Computed values

## Zr2Hf2CoIrSi4 (C222), on the lattice of Zr2Ta2CoIrSi4
BEEF-vdW results
net moment: 0.1 μB per atom